Simulation summary

When Ba5SiB2N6 (No. 44) is calculated with HSE06 with spin-orbit coupling, the minimum direct gap minus fundamental gap from HSE06 with spin-orbit coupling is 0.24 eV and the decrease in the HSE06 bandgap on including SOC is 0.01 eV.
When Ta2MoC3 (No. 71) is calculated with r²SCAN, the magnetization M is 0.00 μB per atom.
When Sr3Nb2O7 (Cmcm) is calculated with r²SCAN, the bulk modulus B is 155 GPa.
When Ge3Se4 (C2/m) is calculated with r2SCAN+rVV10, the formation energy is -0.16 eV per atom.
We ran r²SCAN on Hf3B5Bi (No. 164) (spin-unpolarized) and found that its density ρ is 11.43 g/cc, its crystal binding energy relative to isolated atoms is 6.72 eV per atom and its D(EF) is 0.139 per eV per atom.
We ran r²SCAN on Ba3Ir7O18 (R-3m) (remark: the magnetic order is undecided) and found that its maximum local magnetic moment is 0.22 μ_B, its saturation magnetisation μ_0M_s is 0.08 T, its magnitude of the spin polarisation P at the Fermi energy is 92 % and its magnetic energy difference ΔE = E_other − EFM (lowest-energy other order) is 1.9 meV per magnetic atom.
We ran r²SCAN on LiBaSr2Mg2CuP4(11-21) surface (No. 143) and found that its surface energy σ is 0.70 J/m².
We ran the study of a defect (r2SCAN, against HSE06's band edges, with one trapped carrier's self-interaction removed) on Mg on Al's site in AlSi3C3N (P3m1) and found that its defect formation energy E_f (EF at midgap, most favorable chemical potentials) is 0.41 eV.
When Sn2O3 (No. 148) is calculated with r2SCAN+rVV10, the theoretical minimum direct energy gap is 2.95 eV.
We ran r²SCAN on W2MoN3 (P4/mmm) and found that its density ρ is 12.20 g/cc, its E_compound − E_competing phases is 34 meV atom⁻¹, its crystal binding energy relative to isolated atoms is 6.46 eV per atom and its D(EF) is 0.29 per eV per atom.
We ran r²SCAN on AlReO4 (No. 12) and found that its V/N is 9.7 Å3/atom.
When La6MoO12 (No. 148) is calculated with HSE, the formation energy is -3.26 eV per atom.
When NaSrSiTe3(33-1) surface (No. 12) is calculated with r²SCAN, the surface energy σ is 0.35 J/m².
When NbV2C2 (No. 166) is calculated with r²SCAN, the V/N is 11.1 Å3/atom.
When AgHF2 (No. 140) is calculated with r²SCAN, the density ρ is 5.53 g/cc, the E_compound − E_competing phases is -22 meV atom⁻¹ and the crystal binding energy relative to isolated atoms is 3.17 eV per atom.
When MgIn2As2 (P63/mmc) is calculated with HSE, the density ρ is 5.40 g/cc and the E_compound − E_competing phases is 75 meV atom⁻¹.
We ran r²SCAN on Zr4V4Ge3Si (No. 99) and found that its bulk modulus B is 135 GPa.
When Cs2TeSe3 (No. 198) is calculated with r2SCAN+rVV10, the formation energy is -0.87 eV per atom.
We ran r²SCAN on Cs2SiTe3 (No. 12) and found that its magnetization M is 0.00 μB per atom.
When KZr5Se6 (No. 187) is calculated with GGA-PBEsol, the V/N is 20.8 Å3/atom.
When the (111) surface of Ti2IrBe (Fm-3m) is calculated with r²SCAN, the surface energy σ is 1.99 J/m².
We ran r2SCANh on Ca3Ag8BeV16O48 (No. 1) and found that its V/N is 14.1 Å3/atom.
When Ca3Y2Te6 (No. 12) is calculated with r2SCAN+rVV10, the elastic shear modulus is 25 GPa and the Young's modulus of elasticity is 62 GPa.
We ran r²SCAN on the (101) surface of Y2ThSiON4 (I4/mcm) (remark: may be polar) and found that its surface energy σ is 2.54 J/m².
When CrB-type YSi is calculated with GGA-PBEsol, the elastic shear modulus is 70 GPa and the Young's modulus of elasticity is 168 GPa.
We ran r²SCAN on CrPt2 (I4/mmm) and found that its elastic shear modulus is 109 GPa and its Young's modulus of elasticity is 280 GPa.
We ran HSE on NaLa2Sb3O11 (No. 201) and found that its theoretical minimum direct energy gap is 2.70 eV.
When KHf2Ti2N5 (C2/m) is calculated with GGA-PBEsol, the density ρ is 8.18 g/cc, the E_compound − E_competing phases is 260 meV atom⁻¹ and the D(EF) is 0.27 per eV per atom.
We ran r²SCAN on Y4N2Te3 (No. 14) and found that its density ρ is 5.40 g/cc, its E_compound − E_competing phases is -7 meV atom⁻¹ and its crystal binding energy relative to isolated atoms is 5.47 eV per atom.
When interstitial hydrogen in MgBe3Te4 (No. 115) is calculated with r2SCAN+rVV10, against HSE06's band edges, the defect donor level below the conduction band edge is 1.86 eV, the acceptor ionization energy is 0.84 eV, the depth of the deepest CTL from the closest band edge is 0.84 eV and the defect formation energy of interstitial hydrogen in the +1 charge state for EF at the top of the valence band is 1.35 eV.
We ran r2SCAN+rVV10 on interstitial Ag in In4SnSe2S6 (Cm) (remark: may include the filling of a band) and found that its single-atom silver binding energy in the host is 0.17 eV.
We ran HSE on Ca5MgHfO8 (No. 71) and found that its theoretical minimum direct energy gap is 5.80 eV, its density ρ is 4.25 g/cc and its E_compound − E_competing phases is 64 meV atom⁻¹.